Calculations on Au-197 Moessbauer spectrometry of As1 Au1 Bi2 in R3m with r²SCAN+rVV10 yield a QS(Au) of -0.72 mm/s, an electric field gradient Vzz at Au of -6.82 ×10²¹ V/m² and an EFG asymmetry (Au) of 0.00.

Calculations on Au-197 Moessbauer spectrometry of Au1 In2 Y3 in P4/mmm with r²SCAN yield a QS(Au) of 0.69 mm/s, an electric field gradient Vzz at Au of 6.47 ×10²¹ V/m² and an EFG asymmetry (Au) of 0.00.

Calculations on Au-197 Moessbauer spectrometry of Au2 Mg1 Y2 in P4/mbm with r²SCAN yield a QS(Au) of 2.18 mm/s, an electric field gradient Vzz at Au of 20.5 ×10²¹ V/m² and an EFG asymmetry (Au) of 0.14.

With r²SCAN, we obtain for the 197Au Mössbauer spectrum of UAuSn in P63/mmc a QS(Au) of 2.16 mm/s, an electric field gradient Vzz at Au of 20.3 ×10²¹ V/m² and an EFG asymmetry (Au) of 0.06.

With r²SCAN, we obtain for Ir-193 Moessbauer spectrometry of Ir1 Ru1 V2 in Immm a QS(Ir) of 0.59 mm/s, an electric field gradient Vzz at Ir of 3.76 ×10²¹ V/m² and an EFG asymmetry (Ir) of 0.35.

Calculations on Au-197 Moessbauer spectrometry of Au2 Pd1 Sc8 in C2/m with r²SCAN yield a QS(Au) of -2.01 mm/s, an electric field gradient Vzz at Au of -18.6 ×10²¹ V/m² and an EFG asymmetry (Au) of 0.33.

Calculations on Au-197 Moessbauer spectrometry of Au1 Mn4 Pd5 in C2/m with r²SCAN yield a QS(Au) of 1.50 mm/s, an electric field gradient Vzz at Au of 12.6 ×10²¹ V/m² and an EFG asymmetry (Au) of 0.91.

Calculations on the 197Au Mössbauer spectrum of AgAuO2 in Pmna with r²SCAN yield a QS(Au) of 2.05 mm/s, an electric field gradient Vzz at Au of 19.2 ×10²¹ V/m² and an EFG asymmetry (Au) of 0.19.

Calculations on Au-197 Moessbauer spectrometry of Au1 Ca1 Te3 Y1 in P2₁/m with r²SCAN+rVV10 yield a QS(Au) of 1.23 mm/s, an electric field gradient Vzz at Au of 11.1 ×10²¹ V/m² and an EFG asymmetry (Au) of 0.54.

Calculations on Au-197 Moessbauer spectrometry of Al4 Au4 Mg5 in I4/m with r²SCAN yield a QS(Au) of 0.40 mm/s, an electric field gradient Vzz at Au of 3.63 ×10²¹ V/m² and an EFG asymmetry (Au) of 0.46.

With r²SCAN, we obtain for Ir-193 Moessbauer spectrometry of B2 Ir2 Pt1 in I4/mmm a QS(Ir) of 0.52 mm/s, an electric field gradient Vzz at Ir of 3.35 ×10²¹ V/m² and an EFG asymmetry (Ir) of 0.00.

Calculations on the 197Au Mössbauer spectrum of TiTa2Au in P4mm with r²SCAN yield a QS(Au) of -2.33 mm/s, an electric field gradient Vzz at Au of -22.0 ×10²¹ V/m² and an EFG asymmetry (Au) of 0.00.

Calculations on the 197Au Mössbauer spectrum of Mg2Zr3Au3 in P63/mcm with r²SCAN yield a QS(Au) of 0.95 mm/s, an electric field gradient Vzz at Au of 8.25 ×10²¹ V/m² and an EFG asymmetry (Au) of 0.72.

Calculations on the 197Au Mössbauer spectrum of Pt14AuIn in Amm2 with r²SCAN yield a QS(Au) of 1.53 mm/s, an electric field gradient Vzz at Au of 13.5 ×10²¹ V/m² and an EFG asymmetry (Au) of 0.64.

Calculations on the 197Au Mössbauer spectrum of LaMg2Au2Zn2 in R-3m with r²SCAN yield a QS(Au) of 2.29 mm/s, an electric field gradient Vzz at Au of 21.6 ×10²¹ V/m² and an EFG asymmetry (Au) of 0.00.

Calculations on Ir-193 Moessbauer spectrometry of B4 Fe2 Ir2 Rh1 Y2 in Fmmm with r²SCAN yield a QS(Ir) of 4.15 mm/s, an electric field gradient Vzz at Ir of 24.0 ×10²¹ V/m² and an EFG asymmetry (Ir) of 0.88.